Simulation summary

TaNb$_{3}$N$_{4}$ (space group Cm) was studied in revTPSS, where its density of states within about 0.4 eV of the Fermi level equals 0.132 states/eV per atom.
Within GGA-PBEsol, a Pd-for-Pt substitution in α-Pt$_{2}$Si (site fraction 1/16) is found to have a density of states within about 0.4 eV of the Fermi level of 0.275 states/eV per atom.